Calculations on the KHBr2(100) surface (No. 140) (film 3.6 angstroms in thickness) with DFT (r2SCAN) yield a theoretical E_gap of 5.47 eV. With HSEsol, we obtain for the VPdAu(110) surface (No. 107) (film 3.9 angstroms in thickness) a theoretical E_gap of 0.00 eV. With hybrid DFT (HSE06), we obtain for the TiTaMoIr(110) surface (No. 216) (film 6.6 angstroms in thickness) a theoretical E_gap of 0.00 eV. With hybrid DFT (HSE06), we obtain for PdAuCuSn2 (No. 156) a theoretical E_gap of 0.00 eV. Calculations on NaAuO2 (sodium aurate) (No. 63) with hybrid DFT (HSE06) yield a theoretical E_gap of 2.94 eV. Calculations on Bi5As3Se12 (Pm) with r2SCANh yield a theoretical E_gap of 1.27 eV. Calculations on a (100) film of Sr2Ni3 (about 8 Å thick, with Ba for the outermost Sr) with hybrid DFT (HSE06) yield a theoretical E_gap of 0.00 eV. With r2SCAN+SOC, we obtain for the SrMgZn2Ge2(11-20) surface (No. 164) (film 10.7 angstroms in thickness) a theoretical E_gap of 0.00 eV.